Calculated properties

compound	space group	system	theory	remark	formation enthalpy [eV]
orthorhombic Ga$_7$P$_3$As$_4$	Imm2	neutral P-on-As antisite defect (PAs) (site 1 of 4), 28-site supercell, all Δμ = 0 relative to the elemental phases	LDA	doubtful: it includes the strain energy of another functional's geometry	-0.12
tetragonal Fe$_3$PtPdNi$_3$	P4mm	neutral Ni-on-Pt antisite defect (NiPt), 32-site supercell, all Δμ = 0 relative to the elemental phases	HSE06	doubtful: it includes the strain energy of another functional's geometry	0.78
tetragonal Rh$_2$PtSn	P4/mmm	neutral Sn monovacancy (VSn), 32-site supercell, all Δμ = 0 relative to the elemental phases	PET-OMat-S (machine-learned potential)	-	3.47
rhombohedral SrLa$_2$ZrO$_6$	R3	neutral Sr-on-La antisite defect (SrLa) (site 1 of 2), 70-site supercell, all Δμ = 0 relative to the elemental phases	SevenNet-l3i5 (machine-learned potential)	-	2.03